r2SCAN and r2SCAN+rVV10 predicts that Ba5P2O2 (Ima2) has a largest ωLO among the polar modes of 392 1/cm. r2SCAN+U and HSE06 predicts that Co2P2O7 (cobalt pyrophosphate) (P21/c) has a largest ωLO among the polar modes of 1232 1/cm. r2SCAN+U and HSE06 predicts that Cs2MnF6 (Fm-3m) has a largest ωLO among the polar modes of 660 1/cm. r2SCAN and r2SCAN+rVV10 gives Si2SeS3 (Cm) a largest ωLO among the polar modes of 606 1/cm. r2SCAN and r2SCAN+rVV10 gives InOBr (indium oxybromide) (Pmmn) a largest ωLO among the polar modes of 592 1/cm. r2SCAN+U and HSE06 gives SrLaMnNbO6 (Pc) a largest ωLO among the polar modes of 734 1/cm. r²SCAN gives ZnSbF7 (Imma) a largest ωLO among the polar modes of 730 1/cm. r²SCAN predicts that Mg2InVN4 (Pmn21) has a largest ωLO among the polar modes of 841 1/cm. r²SCAN predicts that La4O4Se3 (Amm2) has a largest ωLO among the polar modes of 508 1/cm. r²SCAN predicts that Cu2CdO4 (I41/a) has a largest ωLO among the polar modes of 694 1/cm. r²SCAN gives La2AgGaS5 (Cmc21) a largest ωLO among the polar modes of 375 1/cm. r2SCAN+U and HSE06 gives CuMgMn3O8 (Cm) a largest ωLO among the polar modes of 737 1/cm. r2SCAN+U and HSE06 gives SrBi3Fe3TiO12 (R3) a largest ωLO among the polar modes of 766 1/cm. r²SCAN gives LaAuOSe (Cmme) a largest ωLO among the polar modes of 514 1/cm. r2SCAN and r2SCAN+rVV10 predicts that Ba3Sr3Bi2N2 (P63/mmc) has a largest ωLO among the polar modes of 364 1/cm. r²SCAN gives K3Si(NO3)F6 (P63/mmc) a largest ωLO among the polar modes of 1429 1/cm. r2SCAN and r2SCAN+rVV10 predicts that Mg3BiSb (P-1) has a largest ωLO among the polar modes of 289 1/cm. r2SCAN and r2SCAN+rVV10 gives orthorhombic antiperovskite Ba3GeO a largest ωLO among the polar modes of 306 1/cm. r²SCAN gives CaO2 (calcium peroxide) (C2/c) a largest ωLO among the polar modes of 500 1/cm. r²SCAN gives Li4NCl (R-3m) a largest ωLO among the polar modes of 709 1/cm. r2SCAN+U and HSE06 gives Rb2NiF4 (I4/mmm) a largest ωLO among the polar modes of 450 1/cm. PBEsol+U predicts that mullite-type Bi2Fe4O9 has a largest ωLO among the polar modes of 822 1/cm. r²SCAN predicts that AgBiOF2 (Cmcm) has a largest ωLO among the polar modes of 511 1/cm. r²SCAN gives SrLaGaO4 (I4mm) a largest ωLO among the polar modes of 697 1/cm.